{"formula": "orthorhombic Co2CuGe2 (101) surface", "sg": "Pnma", "xc": "r²SCAN", "work function [eV]": 4.67}
{"formula": "tetragonal ordered AgIn0.5Al0.5Se2", "sg": "I-4", "xc": "HSE", "complexity factor of the electrons in HSE06": 0.9, "electron mass in HSE06, in the lightest direction [mₑ]": 0.15, "electron mass in HSE06, in the heaviest direction [mₑ]": 0.15, "least vertical distance from the electrons' band to the next, near its edge, in HSE06 [eV]": 1.86, "assured complexity factor of the electrons in HSE06": 0.9, "assured density-of-states mass of the electrons in HSE06 [mₑ]": 0.14}
{"formula": "monoclinic CuS3Sb", "sg": "P21/c", "case": "temperature: 300", "xc": "r²SCAN+rVV10", "lattice thermal conductivity along c at 300 K by the Boltzmann equation in r2SCAN [W/(m K)]": 0.98}
{"formula": "MgRh2P", "sg": "Cmcm", "case": "(021) surface", "xc": "r²SCAN", "surface energy [J/m²]": 1.30}
{"formula": "hexagonal BCa3O3P", "sg": "P63/mmc", "case": "temperature: 300, mass of: Ca, mass: 87.6", "xc": "Boltzmann equation in r²SCAN, with Ca's mass set to 87.6", "mean lattice thermal conductivity at 300 K by the Boltzmann equation in r2SCAN, with one element's mass changed [W/(m K)]": 2.64, "lattice thermal conductivity in its best direction at 300 K by the Boltzmann equation in r2SCAN, with one element's mass changed [W/(m K)]": 3.03, "lattice thermal conductivity in its worst direction at 300 K by the Boltzmann equation in r2SCAN, with one element's mass changed [W/(m K)]": 2.45, "ratio of the best direction's lattice thermal conductivity to the worst's at 300 K by the Boltzmann equation in r2SCAN, with one element's mass changed": 1.24, "mean lattice thermal conductivity with one isotope of each element at 300 K by the Boltzmann equation in r2SCAN, with one element's mass changed [W/(m K)]": 2.71, "mean width of the phonons, as a share of their frequency, at 300 K by the Boltzmann equation in r2SCAN, with one element's mass changed [%]": 3.32}
{"formula": "4H-SZn", "sg": "P63mc", "xc": "at 0 K, r²SCAN+rVV10", "largest clamped Pockels coefficient r [pm/V]": 1.92, "largest clamped n³r [pm/V]": 24.4, "clamped n³r over the permittivity along the field in the best direction [pm/V]": 2.88}
{"formula": "rhombohedral Ba3NiO4", "sg": "R-3", "xc": "HSE", "highest vibration at Γ, without the longitudinal shift, in HSE06 [cm⁻¹]": 600, "strength of the strongest infrared line in HSE06 [km/mol per formula unit]": 1210, "strength per volume of all the infrared lines in HSE06 [km/mol per Å³]": 33.16, "share of the strongest infrared line in the strength of all, in HSE06 [%]": 25, "frequency of the strongest infrared line in HSE06 [cm⁻¹]": 572}
{"formula": "hexagonal Ba3IrN3", "sg": "P63/m", "xc": "r²SCAN+rVV10, with independent particles", "film's extinction coefficient k at 365 nm": 0.82, "film's refractive index n at 365 nm": 2.78}